Computed values

formula, space group, system, functional, remark, result
Sc2SSe2, "Immm, No. 71", -, MACE-MPA-0 (machine-learned potential), -, bulk modulus B 43 GPa
Y4PAsBiSb, P2/m, -, HSE06, -, lowest optical-branch frequency at the BZ center (negative for an imaginary mode) 71.71 cm^-1
Cs3PS4, "I-43m, No. 217", -, PET-MAD-S 1.6+D3(BJ) (machine-learned potential), -, atomic volume 35 Å³ per atom
SnGe4Se4Te, R3m, +1.5% biaxial strain in the (0001) plane, HSE06, -, calculated band gap E_g 0.6 eV
NbAu3Se2Te2, "Cmm2, No. 35", -, HSE06, -, m_e* 0.40 m_e
SnO2, "C2/m, No. 12", -, r²SCAN, -, mean distance d_avg of the 6 nearest atoms from the Sn site 2.073 Å
CaCs2H2F2, "I4/mmm, No. 139", under 1 GPa pressure, BEEF-vdW, -, atomic volume 23 Å³ per atom
Ag2SiSe3, Cmc21, -, HSE06, -, volumetric mass density 5.307 g/cm3; average nearest-neighbor distance 2.385 Å; a 12.33 Å; b 7.325 Å; c-axis lattice parameter 6.660 Å; mean separation ⟨d⟩ between silver and its 4 closest neighbors 2.679 Å
ZrIrPtZn, I-4m2, -, HSE12s+SOC, -, density of states within about 0.2 eV of the Fermi energy 0.256 states/eV per atom; Fermi-surface average of v_F 8.475 10⁵ m/s
Ag2BaSiSTe3, "Cm, No. 8", -, r²SCAN, without LO-TO splitting, ω_max(Γ) 500 cm^-1
Mo3TiN4, "P-6m2, No. 187", -, HSE06, doubtful: it includes the strain energy of another functional's geometry, formation energy from the elements -0.7 eV per atom
CdAu2Zr3, "P4/mmm, No. 123", -, PBEsol, -, lowest optical-branch frequency at the BZ center (negative for an imaginary mode) 60.18 cm^-1; phonon contribution to the basal-plane electrical resistivity at 300 K 20.23 uOhm cm; c-axis resistivity due to electron-phonon scattering at 300 K 35.43 uOhm cm; electron-phonon coupling parameter 0.689; electronic mean free path at T = 300 K 3.868 nm